Relaxed structures from a DFT study of Ga on Al's site near the interface of amorphous Al2O3 on amorphous InGaZn4O7

They can include metastable forms and reference structures, such as a clean host or a free molecule. Learned potentials proposed many of the starting structures, and made any amorphous part.

A periodic cell (Al51Ga12In11O155Zn44, charge +1, net moment 1 μB), relaxed in r2SCAN:
273
Lattice="11 0 0 0 11 0 0 0 25.5228" pbc="T T T"
O 2.174 0.322 0.013
Al 3.617 1.354 0.055
Zn 3.571 4.397 0.054
Zn 0.556 1.343 0.199
O 5.52 3.905 0.181
O 8.558 7.761 0.184
Zn 2.278 6.945 0.336
Al 10.682 4.592 0.363
Zn 5.088 8.644 0.382
Ga 6.643 0.509 0.518
Zn 10.521 7.902 0.454
O 7.001 9.738 0.594
In 7.556 5.829 0.66
O 3.203 8.833 0.788
Zn 8.619 2.321 1.42
O 2.997 5.607 1.455
O 6.014 7.212 1.452
O 3.96 1.87 1.719
O 10.426 1.569 1.841
O 6.877 1.376 2.127
O 7.762 4.001 2.072
O 0.864 7.61 2.115
In 7.753 8.469 2.127
O 10.85 4.486 2.159
In 5.706 3.205 2.275
Zn 4.466 6.521 2.392
Zn 1.357 5.72 2.586
O 8.706 6.627 2.596
Zn 2.363 8.886 2.614
Zn 10.72 10.904 2.781
O 9.547 9.376 2.975
Ga 3.054 0.956 3.059
O 1.679 10.674 3.061
Zn 0.329 2.786 3.175
O 4.871 4.88 3.345
Zn 10.478 7.678 3.535
In 8.947 4.831 3.644
O 3.803 7.915 3.637
O 6.965 9.61 3.675
Zn 6.323 0.627 3.85
O 2.158 2.43 3.822
O 4.405 10.986 3.848
O 5.504 2.501 4.389
Zn 5.275 8.958 4.434
O 1.956 5.484 4.463
Ga 8.673 10.027 4.615
O 10.196 3.373 4.727
In 3.416 3.858 4.669
O 10.303 0.181 4.797
Zn 5.734 5.77 4.849
O 0.941 8.384 4.872
O 9.952 6.321 5.067
Zn 2.623 7.322 5.098
Zn 1.065 10.341 5.149
O 7.56 5.03 5.281
O 7.702 0.462 5.376
O 6.346 7.397 5.606
Zn 4.31 0.542 5.712
In 0.381 4.839 5.759
O 8.917 8.662 5.832
Zn 9.446 1.587 5.916
Ga 8.131 6.872 5.929
O 4.655 4.648 6.105
O 2.456 0.238 6.19
In 6.461 3.249 6.158
O 5.105 9.779 6.199
In 10.759 7.97 6.607
O 1.842 3.587 6.654
O 3.316 7.762 6.863
Zn 6.675 10.813 6.918
Zn 1.529 1.659 7.003
O 5.419 1.465 7.053
O 8.202 2.484 7.147
Zn 5.374 8.203 7.279
O 0.6 6.188 7.433
Zn 2.788 9.618 7.443
O 0.785 9.494 7.508
O 10.71 1.502 7.576
O 8.733 6.886 7.751
Zn 4.688 5.11 7.979
O 6.28 4.059 8.206
Zn 2.364 6.801 8.228
O 6.721 9.55 8.407
Ga 1.991 3.835 8.517
O 5.609 6.752 8.524
Zn 4.244 1.194 8.584
Zn 9.737 2.888 8.554
Zn 0.053 10.865 8.635
Zn 7.008 2.355 8.779
O 2.563 2.111 8.877
Zn 7.316 5.633 8.861
Zn 10.258 5.742 8.936
O 3.87 10.299 8.929
O 3.13 5.128 9.119
In 8.371 8.503 9.18
O 8.804 4.487 9.339
O 0.402 4.019 9.396
O 9.506 10.169 9.661
O 5.712 1.401 9.923
O 2.367 7.733 9.856
O 8.569 2.056 10.056
Zn 5.685 10.224 10.073
O 10.412 7.176 10.235
O 1.164 10.98 10.254
O 7.52 7.063 10.42
Zn 5.512 7.265 10.396
In 2.839 9.609 10.701
Ga 8.557 0.389 10.807
In 2.151 1.705 10.982
Ga 1.061 7.275 11.041
Ga 8.423 3.685 11.109
Zn 3.455 5.114 11.234
O 4.773 8.837 11.237
O 6.6 3.924 11.319
O 7.194 10.32 11.297
Ga 5.413 2.488 11.378
Zn 0.408 4.403 11.366
Zn 10.779 10.005 11.41
O 3.706 3.192 11.472
Zn 8.97 6.949 11.747
O 3.505 0.315 11.793
O 9.607 4.947 11.828
O 4.938 6.146 11.936
O 1.69 5.779 12.02
O 1.184 8.824 12.028
O 0.715 2.668 12.142
O 9.757 0.435 12.181
O 9.399 8.669 12.62
Zn 6.472 5.309 12.765
O 8.444 2.648 12.859
Zn 4.746 7.846 12.992
Zn 7.739 9.593 13.015
O 5.643 1.628 13.102
Ga 10.178 1.998 13.132
Al 4.131 0.533 13.402
O 8.008 6.247 13.591
Zn 0.006 8.595 13.685
Zn 9.664 5.277 13.79
O 3.002 7.533 13.843
Al 1.989 6.075 14.009
Ga 7.109 2.428 14.104
Zn 1.572 2.687 14.139
Zn 4.311 3.268 14.062
O 6.355 8.336 14.09
O 2.718 4.43 14.193
O 0.198 6.677 14.188
O 3.196 1.667 14.26
O 6.185 4.082 14.315
O 4.234 9.982 14.317
O 0.216 1.231 14.387
O 10.506 3.71 14.381
O 7.21 10.658 14.585
O 1.243 9.62 14.825
Al 2.863 8.912 14.923
Al 7.583 7.323 14.965
Al 5.793 9.774 15.251
Al 0.371 10.996 15.546
O 7.8 1.903 15.748
O 9.078 7.816 15.825
O 1.784 5.998 15.939
O 9.713 10.419 15.938
Al 8.133 0.193 15.964
Al 5.891 4.788 16.043
O 4.333 5.698 15.984
Al 0.153 6.725 16.024
O 4.587 3.252 16.129
Al 10.748 3.769 16.105
Al 2.941 4.451 16.121
O 1.486 3.251 16.237
O 6.806 6.39 16.21
O 5.324 0.165 16.543
O 10.092 5.413 16.563
O 3.203 8.388 16.561
O 6.406 8.918 16.688
O 7.392 4.168 16.968
Al 9.74 8.972 16.969
O 0.896 0.535 17.056
Al 4.833 1.795 17.089
O 0.341 8.194 17.057
O 9.843 2.86 17.244
Al 3.536 6.491 17.405
Al 1.611 1.999 17.521
Al 7.948 2.54 17.521
Al 8.55 5.372 17.537
O 7.739 0.046 17.715
Al 6.427 7.467 17.785
Al 1.945 8.639 17.805
O 3.284 1.551 17.928
O 3.055 4.732 17.907
Al 6.086 10.261 17.973
O 6.152 2.353 18.189
O 5.044 6.538 18.422
O 7.792 6.616 18.552
O 2.445 7.195 18.619
O 9.484 9.453 18.667
O 2.285 10.034 18.782
O 1.085 2.942 18.915
O 8.752 1.935 19.108
Al 10.188 3.082 19.107
O 9.178 4.594 19.088
O 5.961 8.825 19.061
Al 8.924 0.17 19.24
Al 3.349 0.358 19.239
O 5.108 0.154 19.319
Al 2.498 4.178 19.46
Al 5.738 3.104 19.715
O 3.937 3.122 20.096
O 6.461 4.698 20.057
O 1.145 5.293 20.065
Al 5.198 5.939 20.081
O 0.711 8.354 20.118
Al 9.982 8.504 20.059
Al 8.179 5.625 20.153
O 10.623 0.326 20.262
Al 2.046 6.95 20.33
Ga 1.153 10.151 20.396
O 9.309 7.004 20.475
O 3.575 5.597 20.64
Al 5.033 8.656 20.567
O 7.75 10.812 20.56
O 2.481 0.467 20.789
Al 6.102 0.357 20.867
O 10.525 3.062 20.951
O 3.304 8.343 20.979
O 5.895 2.081 21.149
O 5.856 7.172 21.188
Al 0.579 4.381 21.432
O 9.532 9.203 21.647
Al 10.728 1.469 21.691
O 5.289 9.997 21.663
Al 4.244 2.646 21.846
O 8.374 5.547 22.037
O 2.195 3.775 22.062
O 1.828 6.641 22.146
Al 9.023 7.299 22.201
Al 8.408 10.497 22.23
O 0.942 10.095 22.427
O 9.224 1.147 22.54
Al 3.288 5.349 22.515
Al 2.348 0.336 22.587
O 3.957 1.167 22.791
O 4.712 4.095 22.821
Al 2.967 8.084 22.75
O 1.062 1.639 22.945
O 6.83 0.331 23.004
O 10.796 4.819 22.982
O 7.63 7.947 23.012
Al 5.97 7.233 23.084
O 4.207 6.846 23.168
O 10.426 7.5 23.294
O 7.548 3.39 23.415
Al 8.96 4.582 23.351
Al 10.605 9.318 23.404
Al 5.065 10.579 23.392
O 3.259 9.857 23.499
Al 7.887 1.669 23.563
Al 0.812 6.367 23.665
Al 1.643 3.281 23.788
O 8.957 9.958 23.905
Al 6.036 4.229 24.005
O 2.287 5.109 24.11
O 5.757 8.879 24.105
O 6.525 5.895 24.22
O 1.929 7.879 24.228
Al 7.695 8.897 24.561
O 3.014 2.745 24.782
Al 2.113 9.576 25.019
O 5.046 0.42 25.099
O 0.394 3.173 25.125
O 9.074 4.744 25.139
O 0.288 9.541 25.123
O 8.017 1.484 25.289
O 0.35 6.155 25.446

A periodic cell (Al51Ga12In11O155Zn44, charge +2), relaxed in r2SCAN:
273
Lattice="11 0 0 0 11 0 0 0 25.5228" pbc="T T T"
O 2.179 0.321 0.026
Al 3.621 1.354 0.056
Zn 3.576 4.391 0.058
Zn 0.561 1.346 0.192
O 5.524 3.908 0.181
O 8.562 7.763 0.192
Zn 2.308 6.926 0.304
Al 10.686 4.595 0.363
Zn 5.093 8.648 0.384
Ga 6.648 0.512 0.512
Zn 10.531 7.904 0.451
O 7.003 9.74 0.598
In 7.557 5.835 0.655
O 3.207 8.825 0.785
Zn 8.622 2.329 1.409
O 3.001 5.608 1.458
O 6.02 7.217 1.465
O 3.965 1.873 1.721
O 10.429 1.576 1.839
O 6.884 1.378 2.123
O 7.765 4.012 2.068
O 0.856 7.618 2.124
In 7.755 8.477 2.131
O 10.848 4.492 2.164
In 5.714 3.207 2.268
Zn 4.469 6.52 2.394
Zn 1.355 5.733 2.577
O 8.713 6.646 2.623
Zn 2.363 8.881 2.601
Zn 10.715 10.909 2.765
O 9.546 9.386 2.99
Ga 3.054 0.961 3.054
O 1.679 10.675 3.06
Zn 0.327 2.792 3.175
O 4.867 4.873 3.351
Zn 10.469 7.673 3.533
In 8.947 4.834 3.642
O 3.805 7.917 3.641
O 6.967 9.631 3.687
Zn 6.328 0.63 3.844
O 2.157 2.426 3.83
O 4.404 10.993 3.857
O 5.541 2.488 4.378
Zn 5.279 8.954 4.429
O 1.947 5.494 4.466
Ga 8.684 10.029 4.626
O 10.193 3.373 4.734
In 3.399 3.872 4.664
O 10.309 0.19 4.801
Zn 5.735 5.766 4.849
O 0.941 8.395 4.88
O 9.948 6.33 5.083
Zn 2.621 7.33 5.098
Zn 1.085 10.351 5.106
O 7.559 5.03 5.282
O 7.715 0.471 5.388
O 6.345 7.397 5.606
Zn 4.303 0.534 5.72
In 0.375 4.843 5.762
Zn 9.447 1.584 5.92
Ga 8.134 6.872 5.929
O 8.91 8.673 5.857
In 6.465 3.247 6.147
O 4.657 4.631 6.102
O 2.448 0.223 6.2
O 5.114 9.775 6.197
In 10.763 7.976 6.606
O 1.834 3.583 6.654
O 3.319 7.765 6.87
Zn 6.676 10.809 6.918
Zn 1.521 1.656 6.992
O 5.416 1.46 7.053
O 8.204 2.479 7.15
Zn 5.369 8.197 7.277
O 0.6 6.19 7.439
Zn 2.769 9.611 7.457
O 10.702 1.495 7.576
O 0.786 9.461 7.569
O 8.721 6.876 7.757
Zn 4.686 5.098 7.975
O 6.288 4.054 8.199
Zn 2.361 6.801 8.233
O 6.708 9.548 8.412
Ga 1.987 3.829 8.516
O 5.608 6.743 8.519
Zn 4.237 1.195 8.583
Zn 9.743 2.889 8.563
Zn 0.043 10.861 8.641
Zn 7.004 2.348 8.775
O 2.551 2.1 8.878
Zn 7.316 5.63 8.855
Zn 10.258 5.744 8.933
O 3.863 10.298 8.937
O 3.13 5.12 9.115
In 8.366 8.498 9.169
O 8.803 4.488 9.344
O 0.398 4.014 9.395
O 9.495 10.165 9.665
O 5.707 1.4 9.922
O 2.384 7.715 9.875
O 8.562 2.054 10.052
Zn 5.679 10.224 10.072
O 10.411 7.169 10.244
O 1.149 10.973 10.269
O 7.516 7.064 10.418
Zn 5.507 7.26 10.39
In 2.832 9.602 10.708
Ga 8.548 0.389 10.802
In 2.148 1.702 10.984
Ga 1.061 7.266 11.044
Ga 8.415 3.68 11.112
Zn 3.454 5.113 11.227
O 4.777 8.836 11.234
O 6.593 3.922 11.318
O 7.182 10.325 11.299
Ga 5.407 2.486 11.379
Zn 0.404 4.397 11.365
Zn 10.767 9.996 11.415
O 3.701 3.19 11.47
Zn 8.966 6.943 11.743
O 3.498 0.308 11.797
O 9.602 4.938 11.83
O 4.936 6.149 11.932
O 1.687 5.77 12.022
O 1.176 8.82 12.029
O 0.71 2.662 12.143
O 9.745 0.429 12.181
O 9.403 8.675 12.615
Zn 6.47 5.306 12.764
O 8.438 2.639 12.854
Zn 4.751 7.847 12.992
Zn 7.737 9.599 13.014
O 5.634 1.629 13.104
Ga 10.174 1.995 13.132
Al 4.127 0.527 13.405
O 8.01 6.251 13.583
Zn 0.007 8.591 13.692
Zn 9.659 5.267 13.79
O 3.004 7.526 13.84
Al 1.984 6.068 13.998
Ga 7.107 2.419 14.104
Zn 1.57 2.683 14.134
Zn 4.311 3.262 14.066
O 6.362 8.346 14.08
O 2.717 4.424 14.189
O 0.191 6.673 14.18
O 3.192 1.661 14.266
O 6.185 4.079 14.315
O 4.235 9.976 14.32
O 0.219 1.218 14.38
O 10.501 3.697 14.38
O 7.211 10.671 14.579
O 1.248 9.614 14.831
Al 2.868 8.901 14.928
Al 7.58 7.325 14.961
Al 5.8 9.781 15.251
Al 0.37 10.987 15.544
O 7.807 1.907 15.747
O 9.081 7.804 15.819
O 1.775 5.991 15.927
O 9.712 10.41 15.933
Al 8.136 0.196 15.964
Al 5.895 4.784 16.044
O 4.326 5.689 15.989
Al 0.145 6.724 16.018
O 4.582 3.253 16.13
Al 10.748 3.762 16.105
Al 2.925 4.453 16.113
O 1.484 3.246 16.235
O 6.765 6.402 16.186
O 5.328 0.166 16.542
O 10.098 5.405 16.561
O 3.201 8.369 16.565
O 6.429 8.925 16.683
O 7.403 4.178 16.965
Al 9.732 8.964 16.97
O 0.88 0.548 17.058
Al 4.834 1.794 17.09
O 0.336 8.19 17.053
O 9.845 2.86 17.251
Al 3.538 6.504 17.404
Al 1.615 2.007 17.53
Al 7.948 2.539 17.522
Al 8.579 5.355 17.556
O 7.742 0.06 17.714
Al 6.428 7.467 17.777
Al 1.934 8.63 17.811
O 3.284 1.548 17.924
O 3.043 4.739 17.901
Al 6.094 10.264 17.975
O 6.153 2.363 18.182
O 5.048 6.529 18.416
O 7.8 6.614 18.53
O 2.445 7.191 18.622
O 9.48 9.457 18.663
O 2.275 10.044 18.759
O 1.091 2.949 18.92
O 8.748 1.942 19.114
Al 10.191 3.079 19.12
O 9.188 4.595 19.104
O 5.951 8.822 19.05
Al 8.925 0.176 19.244
Al 3.355 0.355 19.238
O 5.114 0.158 19.318
Al 2.507 4.188 19.478
Al 5.748 3.107 19.715
O 3.945 3.126 20.091
O 6.467 4.703 20.053
O 1.143 5.298 20.066
Al 5.2 5.94 20.081
O 0.71 8.359 20.102
Al 9.978 8.51 20.058
Al 8.178 5.627 20.16
O 10.624 0.333 20.258
Al 2.041 6.952 20.333
Ga 1.148 10.155 20.397
O 9.294 7.015 20.47
O 3.575 5.595 20.633
Al 5.033 8.657 20.565
O 7.75 10.808 20.558
O 2.484 0.459 20.783
Al 6.106 0.36 20.877
O 10.53 3.061 20.956
O 3.301 8.346 20.972
O 5.902 2.086 21.148
O 5.858 7.174 21.184
Al 0.58 4.385 21.435
O 9.537 9.207 21.647
Al 10.731 1.468 21.696
O 5.287 9.996 21.661
Al 4.252 2.65 21.846
O 8.38 5.551 22.038
O 2.198 3.78 22.061
O 1.829 6.644 22.144
Al 9.023 7.303 22.201
Al 8.409 10.497 22.23
O 0.942 10.098 22.422
O 9.225 1.147 22.538
Al 3.291 5.353 22.517
Al 2.353 0.337 22.583
Al 2.967 8.091 22.746
O 3.961 1.168 22.784
O 4.716 4.101 22.818
O 1.069 1.64 22.946
O 6.829 0.335 22.995
O 10.8 4.823 22.985
O 7.631 7.951 23.013
Al 5.971 7.238 23.085
O 4.207 6.853 23.162
O 10.426 7.503 23.294
O 7.551 3.395 23.414
Al 8.964 4.585 23.353
Al 10.607 9.322 23.404
Al 5.066 10.579 23.392
O 3.259 9.862 23.498
Al 7.887 1.674 23.556
Al 0.81 6.37 23.663
Al 1.648 3.283 23.787
O 8.957 9.96 23.906
Al 6.04 4.234 24.003
O 2.295 5.114 24.113
O 5.76 8.883 24.106
O 6.523 5.901 24.223
O 1.927 7.885 24.223
Al 7.698 8.898 24.564
O 3.019 2.744 24.779
Al 2.115 9.578 25.02
O 5.05 0.421 25.098
O 0.4 3.177 25.126
O 9.078 4.75 25.141
O 0.29 9.547 25.123
O 8.019 1.486 25.283
O 0.359 6.158 25.449

A periodic cell (Al51Ga12In11O155Zn44, charge -1, net moment 1 μB), relaxed in r2SCAN:
273
Lattice="11 0 0 0 11 0 0 0 25.5228" pbc="T T T"
Al 3.606 1.349 0.034
Zn 3.549 4.395 0.058
Zn 0.546 1.337 0.231
O 5.499 3.89 0.166
O 8.545 7.747 0.166
Al 10.667 4.574 0.354
Zn 2.211 6.983 0.407
Zn 5.067 8.627 0.387
Ga 6.62 0.491 0.525
Zn 10.491 7.887 0.484
O 6.99 9.722 0.585
In 7.542 5.801 0.679
O 3.184 8.851 0.786
Zn 8.6 2.29 1.44
O 2.978 5.602 1.443
O 5.987 7.195 1.425
O 3.939 1.856 1.693
O 10.405 1.54 1.834
O 6.854 1.357 2.126
O 7.735 3.967 2.062
O 10.841 4.461 2.139
O 0.867 7.588 2.094
In 7.733 8.439 2.134
In 5.677 3.187 2.292
Zn 4.451 6.507 2.401
O 8.66 6.572 2.538
Zn 1.347 5.675 2.605
Zn 2.356 8.893 2.649
Zn 10.72 10.883 2.815
O 9.538 9.341 2.967
O 1.671 10.677 3.017
Ga 3.045 0.948 3.061
Zn 0.322 2.765 3.177
O 4.858 4.868 3.342
In 8.93 4.805 3.64
Zn 10.5 7.679 3.552
O 3.791 7.906 3.627
O 6.953 9.576 3.669
O 2.154 2.429 3.801
O 4.41 10.969 3.807
Zn 6.325 0.609 3.856
O 5.466 2.488 4.41
O 1.939 5.463 4.466
Zn 5.244 8.976 4.451
Ga 8.655 10.009 4.623
O 10.184 3.35 4.711
In 3.41 3.839 4.71
O 10.291 0.156 4.8
Zn 5.736 5.766 4.843
O 0.945 8.386 4.845
O 9.943 6.321 5.029
Zn 2.612 7.286 5.091
O 7.559 5.018 5.278
Zn 1.034 10.333 5.251
O 7.676 0.44 5.36
O 6.365 7.401 5.573
Zn 4.34 0.599 5.671
In 0.36 4.818 5.773
Zn 9.45 1.598 5.897
Ga 8.142 6.865 5.918
O 8.929 8.657 5.85
O 4.665 4.672 6.113
O 2.488 0.283 6.156
In 6.468 3.256 6.184
O 5.041 9.784 6.221
In 10.784 7.971 6.609
O 1.876 3.593 6.66
O 3.296 7.724 6.837
Zn 6.653 10.804 6.915
Zn 1.548 1.669 7.009
O 5.437 1.474 7.061
O 8.223 2.48 7.143
Zn 5.387 8.155 7.242
O 0.599 6.187 7.442
O 0.835 9.54 7.423
Zn 2.921 9.632 7.351
O 10.738 1.497 7.586
O 8.733 6.861 7.744
Zn 4.701 5.126 7.991
O 6.267 4.041 8.23
Zn 2.374 6.809 8.231
O 6.771 9.612 8.428
Zn 9.727 2.886 8.523
Ga 2.005 3.848 8.523
O 5.613 6.766 8.549
Zn 4.257 1.198 8.573
Zn 0.084 10.852 8.619
Zn 7.013 2.336 8.773
Zn 7.322 5.628 8.844
O 2.596 2.135 8.913
Zn 10.265 5.731 8.934
O 3.883 10.312 8.927
In 8.371 8.502 9.133
O 3.141 5.133 9.153
O 0.425 4.015 9.419
O 8.817 4.478 9.351
O 9.547 10.139 9.682
O 5.709 1.398 9.939
O 2.386 7.73 9.869
O 8.586 2.045 10.064
Zn 5.717 10.234 10.068
O 10.45 7.149 10.255
O 1.184 10.976 10.252
O 7.546 7.091 10.434
Zn 5.543 7.292 10.4
In 2.864 9.619 10.674
Ga 8.585 0.373 10.804
In 2.159 1.709 10.98
Ga 8.445 3.684 11.093
Ga 1.093 7.266 11.056
Zn 3.483 5.122 11.211
O 4.782 8.853 11.254
O 7.197 10.369 11.344
Ga 5.434 2.48 11.384
O 6.626 3.908 11.352
Zn 0.424 4.407 11.368
Zn 10.806 9.986 11.389
O 3.737 3.201 11.574
Zn 8.998 6.955 11.73
O 3.488 0.32 11.82
O 9.621 4.942 11.844
O 4.953 6.146 11.949
O 1.203 8.817 12.045
O 1.713 5.775 12.056
O 9.793 0.419 12.182
O 0.736 2.669 12.168
O 9.407 8.646 12.662
Zn 6.491 5.315 12.759
O 8.466 2.642 12.881
Zn 4.745 7.849 12.975
Zn 7.751 9.586 13.012
O 5.646 1.622 13.128
Ga 10.191 1.979 13.122
Al 4.128 0.539 13.417
O 8.013 6.235 13.616
Zn 0.027 8.593 13.684
Zn 9.675 5.283 13.788
O 3.016 7.532 13.868
Zn 4.301 3.279 13.988
Al 2.006 6.074 14.009
Ga 7.116 2.428 14.102
Zn 1.574 2.689 14.141
O 6.347 8.326 14.104
O 2.718 4.431 14.225
O 0.226 6.678 14.229
O 3.198 1.667 14.296
O 6.186 4.077 14.316
O 4.235 9.988 14.331
O 0.201 1.251 14.425
O 10.534 3.735 14.396
O 7.219 10.637 14.604
O 1.25 9.629 14.84
Al 2.869 8.919 14.929
Al 7.58 7.318 14.967
Al 5.795 9.761 15.248
Al 0.375 0 15.559
O 7.796 1.894 15.76
O 9.047 7.822 15.857
Al 8.135 0.187 15.972
Al 5.894 4.776 16.032
O 4.347 5.691 15.994
O 1.828 6.009 15.989
O 9.719 10.422 15.957
O 4.586 3.248 16.124
Al 10.757 3.772 16.113
Al 2.97 4.423 16.128
Al 0.192 6.712 16.052
O 6.818 6.378 16.225
O 1.491 3.251 16.258
O 5.322 0.163 16.55
O 10.107 5.42 16.592
O 3.203 8.399 16.57
O 6.369 8.906 16.699
O 7.394 4.163 16.963
Al 9.739 8.969 16.973
O 0.898 0.529 17.075
Al 4.829 1.792 17.078
O 0.342 8.196 17.066
O 9.847 2.86 17.245
Al 3.504 6.48 17.388
Al 1.611 1.996 17.532
Al 7.948 2.543 17.515
Al 8.534 5.388 17.525
O 7.734 0.019 17.72
Al 6.407 7.461 17.787
Al 1.947 8.643 17.809
O 3.286 1.545 17.932
O 3.067 4.712 17.921
Al 6.074 10.253 17.976
O 6.151 2.346 18.184
O 5.017 6.547 18.424
O 7.769 6.611 18.567
O 2.427 7.188 18.616
O 9.487 9.445 18.673
O 2.288 10.029 18.794
O 1.081 2.933 18.929
O 8.748 1.923 19.097
Al 10.179 3.08 19.102
O 9.158 4.587 19.081
O 5.961 8.822 19.072
Al 8.916 0.158 19.238
Al 3.349 0.358 19.249
O 5.106 0.149 19.33
Al 2.498 4.176 19.477
Al 5.729 3.088 19.71
O 6.443 4.684 20.046
O 3.931 3.099 20.1
O 1.127 5.293 20.058
Al 8.166 5.619 20.149
Al 5.182 5.926 20.07
O 0.708 8.352 20.124
Al 9.98 8.493 20.062
O 10.616 0.323 20.262
Al 2.034 6.944 20.328
Ga 1.146 10.149 20.405
O 9.312 6.99 20.471
O 3.559 5.576 20.629
Al 5.027 8.638 20.567
O 7.747 10.803 20.559
O 2.475 0.456 20.797
Al 6.101 0.343 20.884
O 10.502 3.06 20.944
O 3.3 8.322 20.977
O 5.898 2.071 21.147
O 5.847 7.151 21.182
Al 0.559 4.38 21.426
O 9.523 9.194 21.639
Al 10.714 1.469 21.687
O 5.282 9.977 21.661
Al 4.248 2.628 21.846
O 2.175 3.77 22.039
O 8.356 5.54 22.026
O 1.819 6.633 22.14
Al 9.016 7.289 22.197
Al 8.404 10.485 22.229
O 0.926 10.091 22.433
O 9.213 1.139 22.538
Al 3.272 5.331 22.511
Al 2.335 0.328 22.6
O 3.953 1.149 22.782
O 4.703 4.083 22.807
Al 2.963 8.063 22.754
O 1.054 1.641 22.92
O 6.82 0.319 22.983
O 10.773 4.816 22.968
O 7.62 7.944 22.998
Al 5.965 7.213 23.082
O 4.202 6.822 23.155
Al 8.938 4.577 23.348
O 10.424 7.49 23.277
O 7.531 3.376 23.399
Al 10.598 9.302 23.415
Al 5.054 10.55 23.393
O 3.252 9.834 23.482
Al 7.872 1.658 23.564
Al 0.81 6.356 23.672
Al 1.632 3.273 23.777
O 8.946 9.946 23.899
Al 6.021 4.217 24.004
O 2.265 5.09 24.09
O 5.742 8.859 24.099
O 6.528 5.878 24.201
O 1.929 7.857 24.232
Al 7.683 8.882 24.563
O 3.016 2.744 24.753
Al 2.1 9.564 25.012
O 5.033 0.403 25.083
O 0.386 3.159 25.109
O 9.059 4.726 25.126
O 0.277 9.512 25.122
O 7.989 1.468 25.285
O 2.155 0.329 25.448
O 0.325 6.142 25.433
